Calculated properties

1. AsCu₃Te₄ (I4̄2m, tetragonal): PET-MAD-S 1.6 (machine-learned potential) (remark: without LO-TO splitting) highest optical phonon frequency at Γ 193 1/cm
2. AuHf₅Pt₄ (P4/mmm, tetragonal): HLE17 calculated band gap 0.00 eV
3. FITeZr (R3m, rhombohedral), R3m order with 55% unlike pairs: PET-MAD-S 1.6+D3(BJ) (machine-learned potential) total energy minus that of the R3m configuration in which 40% of pairs are unlike 16.71 meV per atom
4. Cd₂CuV (P4/mmm, tetragonal), on the lattice of VCuGa2: DFT (PBEsol) N(E) within ~0.2 eV of EF 0.807 states/eV per atom, ⟨vF⟩ 2.797 10⁵ m/s, electron spin polarization in an energy window around EF -37.60 %, highest spin moment of any atom 0.843 μ_B, isotropic Poisson ratio (VRH) 0.376, polycrystalline longitudinal sound velocity 6.015 km s⁻¹
5. La₂O₆PtZn (C2/m, monoclinic): HSE06 hybrid DFT cell volume per atom 12.6 Å3/atom
6. AlHfS₂ (R3̄m, rhombohedral): RPA@r2SCAN ΔEf -1.15 eV/atom
7. Ba2Cd2As2O (I4/mmm): MACE-MPA-0 (machine-learned potential) (remark: without LO-TO splitting) highest optical phonon frequency at Γ 325 1/cm
8. MgY2 (I4/mmm), +2.25% biaxial strain in the (100) plane, other dimensions held: r2SCAN meta-GGA N(E) within ~0.2 eV of EF 1.355 states/eV per atom, ⟨vF⟩ 2.209 10⁵ m/s, strain energy 8.359 meV per atom, mean in-plane stress σ∥ (positive = tensile) 1.884 GPa
9. Ge₂Si₃ (Imma, orthorhombic): LAK calculated smallest valence-to-conduction band gap at the same k-point 0.934 eV
10. AsGePSnZn (P1, triclinic): DFT (PBEsol) lowest Γ-point phonon frequency excluding acoustic modes (imaginary reported as negative) 58.64 1/cm
11. AlLa₁₂Sn₃ (P4/mmm, tetragonal): HSE06 hybrid DFT cell volume per atom 32.1 Å3/atom
12. AsBiY₂ (P4/mmm, tetragonal): DFT (PBEsol) N(E) within ~0.2 eV of EF 0.119 states/eV per atom
13. HfSe₆Sn₂ (C2/m, monoclinic): HSE06 hybrid DFT calculated band gap 0.88 eV
14. BCNb₆Si₂ (C2/m, monoclinic): r2SCAN meta-GGA average distance from the Nb site to its 2 nearest neighbors 2.229 Å
15. Ba₃Ga₂O₆ (I4/mmm, tetragonal), at 20 GPa: SCAN effective mass of electrons 0.48 mₑ
16. Cs₂FH₄In (P4/mmm, tetragonal): HSE06 hybrid DFT crystal density 3.605 g/cm^3, mean distance to the closest neighbouring atom 2.272 Å, a-axis lattice constant 6.404 Å, c-axis lattice parameter 4.533 Å, average distance from the In site to its 6 nearest neighbors 2.023 Å
17. NbRu₃Ta (I4mm, tetragonal): DFT (PBEsol) N(E) within ~0.4 eV of EF 0.735 states/eV per atom, energy relative to the Cmcm ordering -0.856 meV per atom
18. C₁₂H₉NOS₂ (P2₁/c, monoclinic), at 2 GPa: HSE06+D3(BJ) lowest Γ-point phonon frequency excluding acoustic modes (imaginary reported as negative) 17.37 1/cm
19. AlInTe₄Zn (I4̄, tetragonal): DFT (PBEsol) ΔEf -0.36 eV/atom
20. AlCl₆Co (C2/c, monoclinic): SevenNet-l3i5 (machine-learned potential) (remark: doubtful: it includes the strain energy of another functional's geometry) energy relative to the C2 ordering -8.107 meV per atom
21. Al₃B₅PSb₇ (Pmm2, orthorhombic): DFT (PBEsol) N(E) within ~0.4 eV of EF 0.105 states/eV per atom
22. Ag₂Br₂Cl₂Mg (Cmmm, orthorhombic): DFT-LDA (remark: doubtful) hole effective mass mh* harmonically averaged over directions 0.494 mₑ
23. CO₂ (Pnma, orthorhombic), at 2 GPa: r2SCAN meta-GGA effective mass of electrons 0.79 mₑ
24. Co₂NiPt (Pmmm, orthorhombic): DFT-LDA cell volume per atom 11.4 Å3/atom
25. LaLu2Co2B2O3 (I4/mmm): PET-MAD-S 1.6 (machine-learned potential) C44 65.22 GPa, isotropic Poisson ratio (VRH) 0.258, polycrystalline longitudinal sound velocity 5.181 km s⁻¹, transverse sound velocity vt of the polycrystalline aggregate 2.960 km s⁻¹, Debye temperature from elastic constants 424.6 K
26. Al₂PtTi (P4/mmm, tetragonal): RPA@r2SCAN ΔEf -0.71 eV/atom
27. C₂N₃Ti₅ (Immm, orthorhombic), -1.5% biaxial strain in the (001) plane: SevenNet-0 (machine-learned potential) cell volume per atom 9.6 Å3/atom
28. Al₃B₂Sb₅ (I4̄m2, tetragonal), -4.5% biaxial strain in the (001) plane, other dimensions held: r2SCAN meta-GGA mean in-plane stress σ∥ (positive = tensile) -8.539 GPa
29. GeNiY (P6₃/mmc, hexagonal): DFT (PBEsol) crystal density 6.900 g/cm^3, mean distance to the closest neighbouring atom 2.592 Å, a-axis lattice constant 4.150 Å, c-axis lattice parameter 7.106 Å, average distance from the Y site to its 12 nearest neighbors 2.983 Å
30. MgNbCu2 (Fm-3m): HSE06 hybrid DFT (remark: without LO-TO splitting) highest optical phonon frequency at Γ 295 1/cm
31. AlFeSe₄Sr (P4/nbm, tetragonal), at 3 GPa: WC N(E) within ~0.4 eV of EF 0.442 states/eV per atom, electron spin polarization in an energy window around EF -12.46 %, highest spin moment of any atom 3.223 μ_B
32. UNTe (P4/nmm): r2SCAN+D3(BJ) N(E) within ~0.2 eV of EF 0.666 states/eV per atom, electron spin polarization in an energy window around EF 89.84 %, highest spin moment of any atom 1.101 μ_B